Task: estimate the HSE12s result for V2Zn5Fe (space group No. 21) (remark: doubtful: the cell isn't fully relaxed).
Answer: mean density of states in a window of roughly ±0.2 eV centred on E_F 0.338 states/eV per atom, electron spin polarization in an energy window around E_F -1.71 % and highest spin moment of any atom 3.137 μ_B

Q: What does MS-B86bl give for BaAgZnAs2 (space group No. 119) (lattice parameters set to BaCuZnAs2 values)?
A: The mean density of states in a window of roughly ±0.2 eV centred on E_F is 0.359 states/eV per atom.

Task: estimate the r2SCAN result for Sc2Ni2Si (space group No. 71).
Answer: mean density of states in a window of roughly ±0.2 eV centred on E_F 0.732 states/eV per atom, unscreened plasma energy averaged over polarisation directions 4.415 eV and directionally averaged resistivity–mean free path product 10.90 10⁻¹⁶ Ω m²

Task: estimate the r2SCAN result for BaMgGa (space group P4/nmm) (on the lattice of BaMgSi).
Answer: mean density of states in a window of roughly ±0.2 eV centred on E_F 0.681 states/eV per atom, unscreened plasma energy averaged over polarisation directions 3.244 eV, in-plane Drude plasma frequency 3.920 eV, intraband plasma energy for polarisation parallel to the c axis 0.911 eV, directionally averaged resistivity–mean free path product 18.92 10⁻¹⁶ Ω m² and bulk resistivity × MFP, basal plane 13.22 10⁻¹⁶ Ω m²

Q: What does rSCAN give for Sc3IrIn2Al3 (space group No. 189)?
A: The mean density of states in a window of roughly ±0.2 eV centred on E_F is 0.362 states/eV per atom.

Q: What does HSE06 give for TiCd2 (space group P4/nmm) (remark: doubtful)?
A: The mean density of states in a window of roughly ±0.2 eV centred on E_F is 0.428 states/eV per atom.

Task: estimate the LDA result for SrCaZn2Sn2 (space group P3m1).
Answer: mean density of states in a window of roughly ±0.2 eV centred on E_F 0.138 states/eV per atom

Task: estimate the r2SCAN+D3(BJ) result for ZnInF6 (space group No. 148).
Answer: mean density of states in a window of roughly ±0.2 eV centred on E_F 0.936 states/eV per atom

Q: What does PBEsol give for Mg2Y3Sc (space group No. 123) (under uniaxial strain of -1.5% in the [100] direction)?
A: The mean density of states in a window of roughly ±0.2 eV centred on E_F is 1.433 states/eV per atom, the energy relative to the unstrained structure is 0.485 meV per atom and the longitudinal stress in uniaxial tension (+) or compression (−) is -0.461 GPa.

Q: What does r2SCAN+rVV10 give for Sc3Sb2 (space group No. 166)?
A: The mean density of states in a window of roughly ±0.2 eV centred on E_F is 0.917 states/eV per atom.

Task: estimate the SOGGA11 result for Sc4InAl (space group P-6m2).
Answer: mean density of states in a window of roughly ±0.2 eV centred on E_F 1.414 states/eV per atom

Q: What does MN12-SX give for WC-type NbN (P = 5 GPa)?
A: The mean density of states in a window of roughly ±0.2 eV centred on E_F is 0.024 states/eV per atom.

Task: estimate the rVV10 result for WHfS3Se (space group No. 156).
Answer: mean density of states in a window of roughly ±0.2 eV centred on E_F 0.277 states/eV per atom, Hill shear modulus 29.93 GPa, aggregate Young's modulus Y (VRH) 72.87 GPa, elastic constant C11 138.8 GPa, elastic constant C12 22.68 GPa and elastic constant C13 14.17 GPa

Q: What does vdW-DF-cx give for Hf2V3Ni (space group R-3m)?
A: The mean density of states in a window of roughly ±0.2 eV centred on E_F is 0.946 states/eV per atom.

Task: estimate the PBEsol result for Ca2RuGaN (space group P4/mmm).
Answer: mean density of states in a window of roughly ±0.2 eV centred on E_F 0.296 states/eV per atom, Hill shear modulus 50.90 GPa, aggregate Young's modulus Y (VRH) 128.0 GPa, elastic constant C11 152.2 GPa, elastic constant C12 5.35 GPa and elastic constant C13 50.51 GPa

Q: What does HSE06 give for TiTaGe (space group No. 59)?
A: The mean density of states in a window of roughly ±0.2 eV centred on E_F is 0.464 states/eV per atom.